Calculated properties

When Rb2MoO2S2 (space group C2/c) is calculated with HSE12s, the calculated Eg is 3.21 eV.
We ran HSE06 on the strontium tin fluoride SrSnF6 (space group P312) and found that its calculated Eg is 8.04 eV.